orthorhombic Ti₄BN₂ in Cmcm by r²SCAN => volumetric mass density 4.94 g/cm^3, energy above the convex hull of competing phases 51 meV per atom, cohesive energy 6.34 eV per atom, N(EF) 0.36 per eV per atom